{"formula": "MnInF₃(100)", "sg": "Ama2, #40", "case": "6.1 Å film", "xc": "HSE06", "remark": "not the ground state", "calculated band gap [eV]": 3.76}
{"formula": "PtHf₃S₄Se₄", "sg": "Cm, #8", "xc": "GW (G₀W₀@r2SCAN)", "calculated widest gap near the Fermi level [eV]": 1.478, "calculated gap between filled and empty levels [eV]": 1.478}
{"formula": "Mo₅Nb₃CN₇", "sg": "Pm, #6", "case": "neutral niobium antisite on the molybdenum site (Nb_{Mo}) (site 2 of 5), 32-atom cell", "xc": "rev-vdW-DF2", "density of states within about 0.4 eV of the Fermi level [states/eV per atom]": 0.299}
{"formula": "Cs₅HF₄", "sg": "I4/m, #87", "case": "neutral native hydrogen interstitial (Hᵢ), 30-atom cell", "xc": "HSE06", "calculated widest gap near the Fermi level [eV]": 2.660, "calculated gap between filled and empty levels [eV]": 1.507, "net spin moment of the cell [μB]": 1, "largest spin moment on one atom [μB]": 0.035}
{"formula": "L12 Rh₃Sc(311)", "case": "3.5 Å film", "xc": "PBEsol", "work function [eV]": 4.13}
{"formula": "NbTi₂CN₂", "sg": "I4/mmm, #139", "xc": "PBEsol", "formation energy [eV per atom]": -1.45}
{"formula": "Ti", "sg": "P6/mmm", "case": "Zr substituting for Ti (14-fold site), 1 in 36", "xc": "r2SCAN+D3(BJ)", "substitution energy [eV]": 0.32}
{"formula": "CaSr₅As₄P₂", "sg": "Amm2, #38", "xc": "PBEsol", "formation energy [eV per atom]": -1.08}
{"formula": "ZrHfSe₃Te", "sg": "Pm, #6", "xc": "optB88-vdW", "calculated gap between filled and empty levels [eV]": 0.000}
{"formula": "Ga₂Mg₄Sr(100)", "sg": "Cmmm, #65", "case": "9.0 Å film", "xc": "r2SCAN+SOC", "remark": "doubtful: it includes the strain energy of another functional's geometry", "surface energy [J/m²]": 0.89}
{"formula": "Ti₄GeC₂S", "sg": "Amm2, #38", "xc": "PBEsol", "density of states within about 0.4 eV of the Fermi level [states/eV per atom]": 0.355}
{"formula": "Pd₃NdS₄", "sg": "Pm3̄n, #223", "case": "neutral neodymium-site vacancy (V_{Nd}), 32-atom cell", "xc": "HSE06", "net spin moment of the cell [μB]": 8.971, "largest spin moment on one atom [μB]": 2.995}
{"formula": "Al₃CoSc₂(101̄0)", "sg": "P6₃/mmc, #194", "case": "9.1 Å film", "xc": "EV93", "calculated band gap [eV]": 0.00}
{"formula": "Na₅HCl₃F", "sg": "Cm, #8", "xc": "r²SCAN", "formation energy [eV per atom]": -1.86}
{"formula": "Ga₅In₃As₈", "sg": "R3m, #160", "case": "neutral arsenic-site vacancy (V_{As}) (site 6 of 8), 48-atom cell", "xc": "LDA", "calculated gap between filled and empty levels [eV]": 0.000}
{"formula": "Al₂FeLiO₆", "sg": "C2/m, #12", "case": "manganese at the iron position (Mn_{Fe}), 1 in 5", "xc": "DSH", "remark": "not the ground state", "net spin moment of the cell [μB]": 14, "largest spin moment on one atom [μB]": 3.720}
{"formula": "W₂Nb₂S₅Se₃", "sg": "P1, #1", "case": "bromine at the selenium position (Br_{Se}) (site 1 of 3), 1 in 6", "xc": "optB88-vdW", "remark": "doubtful: it includes the strain energy of another functional's geometry", "substitution energy [eV]": 0.52}
{"formula": "antarcticite (CaH₁₂O₆Cl₂)", "case": "sulfur at the oxygen position (S_{O}) (3-fold site), 1 in 12", "xc": "r2SCAN+D3(BJ)-ATM", "calculated widest gap near the Fermi level [eV]": 4.930, "calculated gap between filled and empty levels [eV]": 4.930}
{"formula": "2H delafossite silver aluminate", "case": "iron at the silver position (Fe_{Ag}), 1 in 8", "xc": "PBEsol", "net spin moment of the cell [μB]": 3, "largest spin moment on one atom [μB]": 2.739}
{"formula": "SnCu₄SiTe₆", "sg": "Cm, #8", "xc": "MACE-MPA-0 (machine-learned potential)", "transverse speed of sound in a polycrystal [km/s]": 1.797, "elastic Debye temperature [K]": 197.1}
{"formula": "stannite Cu2HgSiTe4", "sg": "I-42m", "case": "Pb substituting for Si, 1 in 4", "xc": "vdW-DF3-opt2", "remark": "doubtful: it includes the strain energy of another functional's geometry", "substitution energy [eV]": 0.25}
{"formula": "GaZn₂Ag(110)", "sg": "P4/mmm, #123", "case": "4.8 Å film", "xc": "LDA", "remark": "doubtful: it includes the strain energy of another functional's geometry", "surface energy [J/m²]": 0.74}
{"formula": "AlGa₂Ni₂(112̄0)", "sg": "P3̄m1, #164", "case": "6.0 Å film", "xc": "PBEsol", "work function [eV]": 4.78}
{"formula": "CuCaBaN", "sg": "Cmcm, #63", "xc": "r²SCAN", "density [g/cm³]": 4.515, "mean distance to the nearest neighbour [Å]": 2.535, "lattice constant a [Å]": 3.857, "lattice constant b [Å]": 20.51, "lattice constant c [Å]": 4.742, "mean distance from Ba to its 2 nearest neighbours [Å]": 2.744}